First-principles data

1. single Nb-for-Co substitution 0.2 Å under the mixed Al–Co termination of CoAl(110): rev-vdW-DF2 signed vertical distance of Nb above the clean slab's top atoms 0.17 Å, Nb displacement from the ideal lattice site 0.37 Å, distance between Nb and the closest Al atom 2.63 Å, distance between Nb and the closest Co atom 2.71 Å, partial charge on Nb from Bader analysis -0.07 e, maximum atomic displacement d_max in the host 0.22 Å